Hf(NEtMe)4 adsorbed on hydroxylated bixbyite Y2O3(111), with 3.1 bridging OH per nm², coverage 0.52 per nm², intact; RPBE-D3//r2SCAN+rVV10 (remark: not checked against measurements; at best metastable, as a reacted form is lower in r2SCAN+rVV10; a bond of the surface opens); adsorption energy, defined as E(adsorbate/surface) − E(surface) − E(free adsorbate): -1.73 eV
SiHMe3 adsorbed on bare Si(100), with buckled dimers (p(2×2)), coverage 0.85 per nm², intact; ωB97M-V//r2SCAN+rVV10 (remark: the same calculation in r2SCAN+rVV10 missed its lab check); adsorption energy, defined as E(adsorbate/surface) − E(surface) − E(free adsorbate): -0.95 eV
CF2 on AlN(0001) terminated by a 3:1 mix of NH2 and NH3 on the top Al atoms, coverage 1.00 per nm², intact; HSE06-D3//r2SCAN+rVV10 (remark: not checked against measurements; the slab has an unscreened polarization field; at best metastable, as a reacted form is lower in r2SCAN+rVV10); adsorption energy, defined as E(adsorbate/surface) − E(surface) − E(free adsorbate): -0.16 eV
O2 adsorbed on α-cristobalite SiO2(101) with 4.9 Si-CH3 per nm², coverage 0.61 per nm², intact; r2SCAN+rVV10 (remark: not checked against measurements; at best metastable, as a reacted form is lower in r2SCAN+rVV10); adsorption energy, defined as E(adsorbate/surface) − E(surface) − E(free adsorbate): -0.13 eV
aniline/Rh(111) adsorption system with a clean substrate surface, coverage 1.01 per nm², intact; rev-vdW-DF2 (remark: the same calculation in r2SCAN+rVV10 missed its lab check); adsorption energy, defined as E(adsorbate/surface) − E(surface) − E(free adsorbate): -2.90 eV
SiH4 adsorbed on bare rutile TiO2(110), coverage 0.87 per nm², intact; r2SCAN+rVV10 (remark: not checked against measurements; depends on the slab's thickness; at best metastable, as a reacted form is lower in r2SCAN+rVV10); adsorption energy, defined as E(adsorbate/surface) − E(surface) − E(free adsorbate): -0.48 eV
SiH4 adsorbed on GaN(0001), with three F for every four top Ga atoms, coverage 0.95 per nm², intact; r2SCAN+rVV10 (remark: not checked against measurements; the slab has an unscreened polarization field; at best metastable, as a reacted form is lower in r2SCAN+rVV10; a bond of the surface opens); adsorption energy, defined as E(adsorbate/surface) − E(surface) − E(free adsorbate): -0.77 eV
ZrCl4 on clean Al(111), coverage 0.91 per nm², intact; r2SCAN+rVV10 (remark: this method missed its lab check); adsorption energy, defined as E(adsorbate/surface) − E(surface) − E(free adsorbate): -1.07 eV
BHBr2 adsorbed on Mo(321); rev-vdW-DF2 (remark: this method missed its lab check); energy of adsorption (negative = exothermic): -2.86 eV; E_form (ref. HBr(g), BH3(g), H2(g)): -4.42 eV
NH3 adsorbed on Ru(0001) precovered with 9.8 NH per nm², 1.02 nm² cell; RPBE//rev-vdW-DF2 (remark: the same calculation in rev-vdW-DF2 missed its lab check on clean surfaces; the layer rearranges into a higher form than its reference, and a lower one may exist); energy of adsorption (negative = exothermic): 0.27 eV; adsorption energy penalty vs. the clean surface (positive = weaker binding): 0.92 eV
GaMe3 adsorbed on hydroxylated hexagonal La2O3(0001), with 10.0 OH per nm², coverage 0.83 per nm², intact; RPBE-D3//r2SCAN+rVV10 (remark: not checked against measurements; one of several forms of this termination; the surface is metastable, as it has a lower form; a bond of the surface opens); adsorption energy, defined as E(adsorbate/surface) − E(surface) − E(free adsorbate): -1.48 eV
CO2 on TiN(111) capped by 1 ML O in the N lattice sites of the next layer, coverage 1.08 per nm², intact; rev-vdW-DF2 (remark: not checked against measurements; an idealized termination); adsorption energy, defined as E(adsorbate/surface) − E(surface) − E(free adsorbate): -0.16 eV
CH4 precursor or reactant on an unpassivated monoclinic HfO2(-111) surface, coverage 0.76 per nm², intact; RPA+rSE@PBEsol//r2SCAN+rVV10 (remark: not checked against measurements); adsorption energy, defined as E(adsorbate/surface) − E(surface) − E(free adsorbate): -0.29 eV
Cu(hfac)2 adsorbed on Al-terminated θ-CuAl2(001), hfac: hexafluoroacetylacetonate; r2SCAN+rVV10//rev-vdW-DF2 (remark: the same calculation in rev-vdW-DF2 missed its lab check); energy of adsorption (negative = exothermic): -6.50 eV; formation energy E_f with respect to solid copper and gaseous H2O, CH4, HF and H2: 15.41 eV
Si(OEt)4 adsorbed on bare cubic TaN(100), distorted, coverage 0.65 per nm², intact; vdW-DF2 (remark: the same calculation in r2SCAN+rVV10 missed its lab check; the thin slab distorts; the surface is metastable, as it has a lower form); adsorption energy, defined as E(adsorbate/surface) − E(surface) − E(free adsorbate): -2.44 eV
NMe3 adsorbed on bare Cu2O(111), coverage 0.81 per nm², intact; HSE06-D3//r2SCAN+rVV10; adsorption energy, defined as E(adsorbate/surface) − E(surface) − E(free adsorbate): -1.91 eV
CH3I on Si-terminated TaSi2(10-12); RPBE//rev-vdW-DF2 (remark: the same calculation in rev-vdW-DF2 missed its lab check); energy of adsorption (negative = exothermic): 0.01 eV; E_form (ref. CH4(g), HI(g), H2(g)): 0.75 eV
MgCp2 adsorbed on fluorinated β-Ga2O3(010), with 2.9 terminal F and 8.7 bridging F per nm², coverage 0.73 per nm², intact; HSE06-D3//r2SCAN+rVV10 (remark: not checked against measurements; partly dissociated, with a bond stretched by over 18%; the surface is metastable, as it has a lower form; a bond of the surface opens); adsorption energy, defined as E(adsorbate/surface) − E(surface) − E(free adsorbate): -3.32 eV
SiH3(NMe2) adsorbed on Si0.5Ge0.5(100)-(2×1), with one Cl on each dimer atom, coverage 0.82 per nm², intact; rev-vdW-DF2//r2SCAN+rVV10 (remark: not checked against measurements; one random arrangement of the alloy); adsorption energy, defined as E(adsorbate/surface) − E(surface) − E(free adsorbate): -0.32 eV
atomic H adsorbed on fluorinated α-Al2O3(0001), with 15.3 bridging F per nm², coverage 0.73 per nm²; rev-vdW-DF2//r2SCAN+rVV10 (remark: not checked against measurements); adsorption energy, defined as E(adsorbate/surface) − E(surface) − E(free adsorbate): -0.05 eV; energy of adsorption from half an isolated H2 molecule: 2.38 eV
In(acac)3 adsorbed on fluorinated bixbyite In2O3(111), with 10.1 F per nm², coverage 0.56 per nm², intact; HSE06-D3//r2SCAN+rVV10 (remark: not checked against measurements; partly dissociated, with a bond stretched by over 18%; one of several forms of this termination); adsorption energy, defined as E(adsorbate/surface) − E(surface) − E(free adsorbate): -2.36 eV
acetic acid adsorbed on bare α-MoO3(010), coverage 0.77 per nm², intact; HSE06-D3//r2SCAN+rVV10; adsorption energy, defined as E(adsorbate/surface) − E(surface) − E(free adsorbate): -0.44 eV
HCl adsorbed on Ni-terminated δ-Ni2Si(100) (axes b < a < c); rev-vdW-DF2 (remark: this method missed its lab check; some starts fell apart, so it may be short-lived); energy of adsorption (negative = exothermic): -0.49 eV
CO on Si-terminated CoSi2(111); RPBE//rev-vdW-DF2 (remark: the same calculation in rev-vdW-DF2 missed its lab check); energy of adsorption (negative = exothermic): -1.16 eV; E_form (ref. CH4(g), H2O(g), H2(g)): 1.56 eV